DFT results

formula & symmetry & system & functional & result \\
\hline
ScO$_2$ & P$\bar{1}$, #2 & - & DFT (r2SCAN) & maximum distance from Sc to its first-shell neighbors 2.324 Å \\
ordered Sc$_{0.5}$Ga$_{0.5}$N & Cm, #8 & under uniaxial strain of +2% in the [010] direction & hybrid DFT (HSE06) & maximum distance from Sc to its first-shell neighbors 2.190 Å; mean lateral strain ε$_{lat}$ -0.687 % \\
ScCoIr2B2 & Cccm & - & DFT (r2SCAN) & maximum distance from Sc to its first-shell neighbors 3.047 Å \\